Calculated properties

1. 78ZrO$_{2}$-11La$_{2}$O$_{3}$-6.7Y$_{2}$O$_{3}$-4.3Al$_{2}$O$_{3}$ glass (mol%): r²SCAN with HSE06's shift (remark: a learned potential made the glass) calculated Tauc gap 5.17 eV, refractive index at 633 nm 2.111
2. Zr0.95Hf0.05O2 glass: r²SCAN with HSE06's shift (remark: a learned potential made the glass) calculated Tauc gap 5.06 eV, refractive index at 633 nm 2.199
3. amorphous Ge23S39Se38: r²SCAN with HSE06's shift (remark: a learned potential made the glass; this method failed a lab check: Tauc gap, between like materials) calculated Tauc gap 2.09 eV
4. As6Sb31Se57Si6 glass: r²SCAN with HSE06's shift (remark: a learned potential made the glass; this method failed a lab check: Tauc gap, between like materials) calculated Tauc gap 1.46 eV
5. Ge21Sb43Se36 glass: r²SCAN with HSE06's shift (remark: a learned potential made the glass; this method failed a lab check: Tauc gap, between like materials) calculated Tauc gap 0.538 eV
6. amorphous Hf66Al34 oxide: r²SCAN with HSE06's shift (remark: a learned potential made the glass) calculated Tauc gap 5.65 eV, refractive index at 633 nm 1.982
7. amorphous Ta40La31Hf29 oxide: r²SCAN with HSE06's shift (remark: a learned potential made the glass) calculated Tauc gap 4.99 eV, refractive index at 633 nm 2.092
8. Hf0.38Si0.28Zr0.26Ta0.08O2.04 glass: r²SCAN with HSE06's shift (remark: a learned potential made the glass) calculated Tauc gap 5.34 eV, refractive index at 633 nm 1.940